Simulation summary

Compound & Symmetry & System & Theory & Result & experiment \\
\hline
In2 Ti5 & C2/m & -1% [001] uniaxial strain & rMS-RPBEl & density of states within about 0.2 eV of the Fermi energy 0.959 states/eV per atom & - \\
CaCu5-type YCo$_{5}$ & - & -1% [11$\bar{2}$0] uniaxial strain & GGA-PBEsol & density of states within about 0.2 eV of the Fermi energy 1.562 states/eV per atom; spin polarization around the Fermi energy -76.64 %; largest on-site spin moment 1.462 Bohr magnetons; strain energy per atom 0.577 meV/atom; uniaxial normal stress (compression negative) -1.539 GPa & unstrained YCo5 (CaCu5 type, P6/mmm): ordered moment 1.77 μB (for Co, 2c site, neutron diffraction) \\